{"formula": "Sc5CoGa4(1 1 0) surface", "sg": "P4/mmm", "case": "film thickness 9.1 Å", "xc": "DFT (PBEsol)", "magnetization M [μB/atom]": 0.01}
{"formula": "Zr4NiS8", "sg": "C2/m", "case": "(100) surface, 12.5 Å film", "xc": "DFT (PBEsol)", "magnetization M [μB/atom]": 0.03}
{"formula": "VMnCoSi", "sg": "F-43m", "xc": "r2SCAN meta-GGA", "remark": "doubtful", "magnetization M [μB/atom]": 0.25}
{"formula": "Cr3Rh7", "sg": "C2/m", "case": "(110) surface, 14.4 Å film", "xc": "DFT (PBEsol)", "remark": "not the ground state", "magnetization M [μB/atom]": 0.47}